Simulation summary

compound & system & theory & remark & overall energy barrier, desorption included (largest energy rise from any state to any later state) [eV] \\
\hline
GaF3(01-12) at its fivefold site & ligand transfer F* + GeCl4 → Cl* + GeFCl3, which hands Cl to a top Ga atom (originally bonded to 5 F), 2.01 nm² cell & HSE06-D3(BJ)//r2SCAN+rVV10 & r2SCAN+rVV10 missed its lab check on barriers; a more strongly bound state lies off this path; the ligand ends on another atom & 0.55 \\